rev-vdW-DF2 gives the formation of C* and O* from surface-bound CO on the (211) facet of Rh with preadsorbed C at an areal density of 5.6 nm⁻² (surface cell area 1.07 nm²) (remark: this method missed its lab check on clean surfaces' barriers; the surface itself rearranges; the layer has a lower arrangement that the search missed; the layer rearranges into a lower form than its reference) a barrier height from the adsorbed reactant to the transition state of 2.68 eV and an activation energy of the reverse reaction from the separately adsorbed products of 1.46 eV.
rev-vdW-DF2 gives the AlI3–Br bond-breaking step AlBrI3* → AlI3* + Br* on Al-terminated D023-ZrAl3(110) (remark: this method missed its lab check; only an estimate, as no saddle converged; further bonds break past the saddle) a barrier height from the adsorbed reactant to the transition state of 0.56 eV.
optB88-vdW//rev-vdW-DF2 predicts that the elementary step SiH(CH3)3* → SiH(CH3)2* + CH3* on the Ru(0001) surface precovered by acetylacetonate (2.5 per nm²) (1.59 nm² cell, acac: acetylacetonate) (remark: the same calculation in rev-vdW-DF2 missed its lab check on clean surfaces' barriers; the saddle has no imaginary mode on a rigid slab; DFT didn't follow the whole path; an earlier saddle may be higher) has a barrier height from the adsorbed reactant to the transition state of 0.92 eV.
rev-vdW-DF2 gives Al(CH3)2Cl(ads) → Al(CH3)2(ads) + Cl(ads) on θ-CuAl2(001) (Al termination, I precoverage 6.8 nm⁻²) (surface cell area 1.46 nm²) (remark: this method missed its lab check on clean surfaces' barriers; the saddle has no imaginary mode on a rigid slab; the surface itself rearranges) a barrier height from the adsorbed reactant to the transition state of 0.72 eV.
r²SCAN+rVV10//rev-vdW-DF2 predicts that the reaction SiH2I2* → SiHI2* + H* on Si-terminated CoSi2(111) precovered with 2.7 Me-amd per nm² (1.49 nm² cell, Me-amd: N,N'-dimethylacetamidinate) (remark: the same calculation in rev-vdW-DF2 missed its lab check on clean surfaces' barriers; the layer has a lower arrangement that the search missed; the barrier may be too low, as DFT didn't follow the whole path) has a barrier height from the adsorbed reactant to the transition state of 0.48 eV and a TS energy vs. gas-phase reactant of -0.24 eV.
rev-vdW-DF2 predicts that the reaction Al(C2H5)3* → Al(C2H5)2* + C2H5* on Al/Sc-terminated Al3Sc(111) precovered with 2.5 (MeCp) per nm² (surface cell area 2.03 nm²) (remark: this method missed its lab check on clean surfaces' barriers; the surface itself rearranges; the layer rearranges into a higher form than its reference, and a lower one may exist; may include a further rebuilding of the surface) has a barrier height from the adsorbed reactant to the transition state of 1.07 eV.
optB88-vdW//rev-vdW-DF2 predicts that conversion of the ring species cyclo[CH2CH2CH2CHCH]* to cyclo[CH2CH2CHCHCH]* with release of H* onto Ir(100) (remark: the same calculation in rev-vdW-DF2 missed its lab check) has a barrier height from the adsorbed reactant to the transition state of 0.46 eV and a TS energy vs. gas-phase reactant of -1.33 eV.
r²SCAN+rVV10//rev-vdW-DF2 gives the reaction Al(CH3CH(CH2)CH3)2(iPr-amd)* → Al(CH3CH(CH2)CH3)2* + iPr-amd* on Al-terminated Ni2Al3(10-11) (iPr-amd: N,N'-diisopropylacetamidinate) (remark: the same calculation in rev-vdW-DF2 missed its lab check; the barrier may be far too high, as the path may not begin at the reactant's lowest pose) a barrier height from the adsorbed reactant to the transition state of 0.72 eV and a TS energy vs. gas-phase reactant of -1.03 eV.
rev-vdW-DF2 gives the Hf(HF)(NH)F3* fragmentation step giving Hf(NH)F3* + HF* on a HfN(100) slab with an Hf/N mixed termination (remark: this method missed its lab check; freeing the products takes more than this barrier; a reactant or product has no intact minimum) a barrier height from the adsorbed reactant to the transition state of 0.37 eV.
optB88-vdW//rev-vdW-DF2 predicts that the reaction Co(tmeda)Cl2* → Co(CH3N(CH2)CH2CH2N(CH3)CH3)Cl2* + H* on Co/Si-terminated CoSi(100) precovered with 2.6 N(CH3)2 per nm² (1.56 nm² cell, tmeda: tetramethylethylenediamine) (remark: the same calculation in rev-vdW-DF2 missed its lab check on clean surfaces' barriers; an adsorbed state may be short-lived; the barrier may be far too high, as the path may not begin at the reactant's lowest pose) has a barrier height from the adsorbed reactant to the transition state of 1.64 eV.
RPBE//rev-vdW-DF2 gives the reaction Al(acac)(CH3)* → Al(CH3)* + acac* on Pt(111) (acac: acetylacetonate) (remark: DFT didn't follow the whole path) a barrier height from the adsorbed reactant to the transition state of 1.72 eV.
r²SCAN+rVV10//rev-vdW-DF2 predicts that the reaction Ru(C6H6)(chd)* → Ru(cyclo[CCHCHCHCHCH])(chd)* + H* on Al-terminated RuAl(100) precovered with 14.9 Al per nm² (1.61 nm² cell, chd: 1,3-cyclohexadiene) (remark: the same calculation in rev-vdW-DF2 missed its lab check on clean surfaces' barriers; the layer is metastable) has a barrier height from the adsorbed reactant to the transition state of 1.05 eV and a TS energy vs. gas-phase reactant of 0.24 eV.
r²SCAN+rVV10//rev-vdW-DF2 predicts that the reaction Mo(cyclo[C(CH2)CHCHCHCHCH])(PhMe)* → Mo(PhMe)* + cyclo[C(CH2)CHCHCHCHCH]* on Mo(110) (remark: the same calculation in rev-vdW-DF2 missed its lab check; an adsorbate's ring lies on the surface, and has nearly left its metal) has a barrier height from the adsorbed reactant to the transition state of 0.66 eV.
rev-vdW-DF2 predicts that the dissociation of adsorbed CHC into adsorbed C2 and H on Mo/Si-terminated tetragonal MoSi2(110) (remark: this method missed its lab check) has a barrier height from the adsorbed reactant to the transition state of 1.03 eV.
r²SCAN+rVV10//rev-vdW-DF2 predicts that surface decomposition of SiF3I* to SiF2I* + F* on the Si termination of Mo5Si3(110) (remark: the same calculation in rev-vdW-DF2 missed its lab check; the saddle is mainly another motion than the bond's breaking) has a barrier height from the adsorbed reactant to the transition state of 1.03 eV and a TS energy vs. gas-phase reactant of 0.62 eV.
r²SCAN+rVV10//rev-vdW-DF2 gives the reaction Si(CH3)3(N(C(CH3)(NCH3))(CH3))* → Me-amd* + Si(CH3)3* on Co(0001) (Me-amd: N,N'-dimethylacetamidinate) (remark: the same calculation in rev-vdW-DF2 missed its lab check) a barrier height from the adsorbed reactant to the transition state of 0.97 eV and a TS energy vs. gas-phase reactant of -0.69 eV.
r²SCAN+rVV10//rev-vdW-DF2 predicts that the decomposition of surface-bound PtF4 to surface-bound PtF3 and F on Si-terminated PtSi(011) (b < a < c) bearing an Pt precoverage of 12.7 per nm² (surface cell area 1.58 nm²) (remark: the same calculation in rev-vdW-DF2 missed its lab check on clean surfaces' barriers; the surface itself rearranges; the layer rearranges into a lower form than its reference; an adsorbed state may be short-lived; the layer has a lower arrangement that the search missed; counts from the reactant's rearranged layer; the top may be too high, as its layer is in a higher form than the reactant's; the layer is metastable) has a barrier height from the adsorbed reactant to the transition state of 0.20 eV.
r²SCAN+rVV10//rev-vdW-DF2 gives the reaction Ni(CH2CHCH2)(Cp)* → Ni(Cp)* + CH2CHCH2* on Ni-terminated δ-Ni2Si(100) (axes b < a < c) (remark: the same calculation in rev-vdW-DF2 missed its lab check; an adsorbate's ring lies on the surface, and has nearly left its metal; the saddle is mainly another motion than the bond's breaking) a barrier height from the adsorbed reactant to the transition state of 0.22 eV.
rev-vdW-DF2 predicts that the reaction C2H2* → 2 CH* on Al/Cu-terminated η2-CuAl(001) (axes b < c < a) (remark: this method missed its lab check) has a barrier height from the adsorbed reactant to the transition state of 2.09 eV and a TS energy vs. gas-phase reactant of 0.04 eV.
rev-vdW-DF2 gives surface decomposition of AlH2I* to AlH2* + I* on the Al termination of NiAl(100) (remark: this method missed its lab check) a barrier height from the adsorbed reactant to the transition state of 0.05 eV and a TS energy vs. gas-phase reactant of -2.80 eV.
optB88-vdW//rev-vdW-DF2 gives the elementary step C2H4* → CH2CH* + H* at the Si/Ti-terminated (0001) surface of Ti5Si3 (remark: the same calculation in rev-vdW-DF2 missed its lab check; the program warned about an electronic state) a barrier height from the adsorbed reactant to the transition state of 0.84 eV and a TS energy vs. gas-phase reactant of -1.02 eV.
rev-vdW-DF2 predicts that the elementary step *SiHBr3 → *SiBr3 + *H on the Si/Ti-terminated (131) facet of TiSi2 (C54 structure, a < b < c) (remark: this method missed its lab check; it probably has a faster way to split) has a barrier height from the adsorbed reactant to the transition state of 0.05 eV and a TS energy vs. gas-phase reactant of -1.17 eV.
r²SCAN+rVV10//rev-vdW-DF2 gives the reaction Ni(EtCp)* → Ni* + (EtCp)* on Ni/Si-terminated NiSi(010) (axes b < a < c) (remark: the same calculation in rev-vdW-DF2 missed its lab check) a barrier height from the adsorbed reactant to the transition state of 0.97 eV.
r²SCAN+rVV10//rev-vdW-DF2 gives the reaction Ta(CH3O)4(NH2)* → Ta(CH3O)3(NH2)* + CH3O* on N-terminated ε-TaN(10-11) (remark: the same calculation in rev-vdW-DF2 missed its lab check; a bond is so stretched that an adsorbate may be little more than its pieces) a barrier height from the adsorbed reactant to the transition state of 0.07 eV.
r²SCAN+rVV10//rev-vdW-DF2 predicts that SiCl4(ads) → SiCl3(ads) + Cl(ads) on TaSi2(10-12) (Si termination, F precoverage 15.7 nm⁻²) (surface cell area 1.53 nm²) (remark: the same calculation in rev-vdW-DF2 missed its lab check on clean surfaces' barriers; the surface itself rearranges; the layer rearranges into a lower form than its reference; the layer has a lower arrangement that the search missed; the barrier may be far too high, as the path may not begin at the reactant's lowest pose; counts from the reactant's rearranged layer; the top may be too high, as its layer is in a higher form than the reactant's; the search may have missed a lower arrangement of the layer; may include a further rebuilding of the surface) has a barrier height from the adsorbed reactant to the transition state of 2.09 eV.